Simulation summary

* SiO2 [P6322], -2.4% uniaxial strain along [11-20]: r²SCAN threshold energy for strong absorption (10 per micrometer) 8.502 eV, reflectance at 589 nm 3.490 %, real refractive index (589 nm) 1.459, 589 nm extinction coefficient 0.000, real refractive index (193 nm) 1.572, 193 nm extinction coefficient 0.000; vs lab value: unstrained SiO2 (quartz, P3121): refractive index 1.553 (at 589.3 nm, 293 K)
* TaLi7O6 [R3, No. 146]: DSH threshold energy for strong absorption (10 per micrometer) 8.033 eV, reflectance at 589 nm 6.828 %, real refractive index (589 nm) 1.708, 589 nm extinction coefficient 0.000, real refractive index (193 nm) 1.944, 193 nm extinction coefficient 0.000
* Li3AgLu4Se8 [P-3m1]: GGA-PBEsol threshold energy for strong absorption (10 per micrometer) 2.165 eV, reflectance at 589 nm 33.15 %, real refractive index (589 nm) 3.668, 589 nm extinction coefficient 0.399, real refractive index (193 nm) 2.203, 193 nm extinction coefficient 2.128
* ordered Mg0.5Cd0.5Se0.25Te0.75 [Amm2, No. 38]: r²SCAN+rVV10 threshold energy for strong absorption (10 per micrometer) 2.959 eV, reflectance at 589 nm 21.43 %, real refractive index (589 nm) 2.713, 589 nm extinction coefficient 0.162, real refractive index (193 nm) 2.056, 193 nm extinction coefficient 2.083
* ordered RbNaCuSb0.5P0.5 [Pm, No. 6]: B1WC threshold energy for strong absorption (10 per micrometer) 2.088 eV, reflectance at 589 nm 30.66 %, real refractive index (589 nm) 3.404, 589 nm extinction coefficient 0.492, real refractive index (193 nm) 1.274, 193 nm extinction coefficient 1.755
* Au3Rb2CsSb2 [R-3m, No. 166], in the CsK2Au3Sb2 lattice: OFR2 threshold energy for strong absorption (10 per micrometer) 1.802 eV, reflectance at 589 nm 42.43 %, real refractive index (589 nm) 4.158, 589 nm extinction coefficient 1.512, real refractive index (193 nm) 1.241, 193 nm extinction coefficient 1.284
* AgY5Se8 [I-4, No. 82], +1.12% [001]/[100] shear strain: HSE12s threshold energy for strong absorption (10 per micrometer) 2.996 eV, reflectance at 589 nm 26.63 %, real refractive index (589 nm) 3.132, 589 nm extinction coefficient 0.000, real refractive index (193 nm) 1.959, 193 nm extinction coefficient 2.004
* Al2SeSCl2 [Pm, No. 6], uniaxially strained by +2.4% along [010]: TASK threshold energy for strong absorption (10 per micrometer) 6.144 eV, reflectance at 589 nm 8.841 %, real refractive index (589 nm) 1.846, 589 nm extinction coefficient 0.000, real refractive index (193 nm) 2.548, 193 nm extinction coefficient 0.213